[optB86b-vdW] intermetallic NbAu₂ (space group P6/mmm), W incorporated on the Nb sublattice, site fraction 1/9: density of states within about 0.4 eV of the Fermi energy = 0.465 states/eV per atom
[r2SCAN meta-GGA] LaIrSiN (space group P4/nmm): lattice parameter along the a axis = 4.017 Å, c-axis length = 8.222 Å
[r2SCAN meta-GGA] NiPSe₃ (space group C2/m), 2D slab, 1 monolayer (remark: not the ground state): total magnetic moment per atom = 0.4 μB/atom
[HSE06@PBE] tungsten molybdenum sulfide (W₂MoS₆) (space group Cm): calculated E_gap = 1.5 eV
[TM] BaAgAsTe₃ (110) (space group P2₁/m), film thickness 11.6 Å: IP = 4.1 eV
[WC] Cu4Zn3 (space group R-3), Al substituting for Zn, 1 in 12 (remark: doubtful: it includes the strain energy of another functional's geometry): substitutional energy = -0.4 eV
[HSE06 hybrid DFT] KICl₂ (001) (space group C2/c), film thickness 4.3 Å: avg. NN distance rNN = 2.689 Å, film thickness measured between the outermost atomic centers = 1.985 Å, shortest interatomic distance = 2.555 Å
[r2SCAN+rVV10] indium aluminum antimonide (In₂Al₃Sb₅) (space group Imm2), (010) surface, film thickness 11.1 Å: electron affinity = 4.1 eV
[SCAN] Li4SrAs2 (space group R-3m): direction-averaged hole mass mh (harmonic mean) = 0.390 m_e
[GGA-PBEsol] intermetallic Ta₄Mo, slab model of the (100) surface, ~11 Å slab cut parallel to the {210} planes of the cubic parent structure: lattice parameter along the a axis = 3.220 Å, cell length b = 7.298 Å, avg. NN distance rNN = 2.707 Å, out-of-plane distance between the outermost atoms = 9.802 Å
[v2-sregTM] Fe₂MnGeN (space group I4/mcm): density of states within about 0.4 eV of the Fermi energy = 0.834 states/eV per atom, spin polarization near the Fermi level = 19.50 %, highest spin moment of any atom = 2.086 μB
[r2SCAN meta-GGA] A15 Cr₃Ge, Pd incorporated on the Ge sublattice, doped with 12.5% palladium: lattice parameter along the a axis = 4.556 Å, avg. dopant–NN distance (12 neighbors) = 2.577 Å, ΔV/V (per-atom volumes) = 0.636 %